Calculated properties

crystal, system, method, remark, quadrupole coupling C_Q of ¹⁷O [MHz]
reduced-density amorphous InGaZnO4 (ρ = 4.75 g cm⁻³), "O atom (bonded to 2 In and 1 Ga at 1.88 to 2.12 Å), defect-free quenched configuration #4", HSE06 on r2SCAN geometries, such values missed their lab check; a learned potential made the glass, 5.13